Calculated properties

| crystal | case | theory | remark | quadrupole coupling C_Q of ¹⁷O [MHz] | field-gradient asymmetry η |
|---|---|---|---|---|---|
| amorphous InGaZnO4 of low density (4.75 g/cm³) | O atom (bonded to 3 In and 1 Ga; 2.89 Å from the defect) at interstitial H (charge +1; as a hydroxyl; nearest metals Zn at 2.5 Å, In at 2.6 Å, Ga at 2.6 Å, Zn at 2.6 Å and Zn at 2.8 Å) | DFT-r2SCAN | such values missed their lab check; a learned potential made the glass; includes a lasting rearrangement of the glass | 1.08 | 0.21 |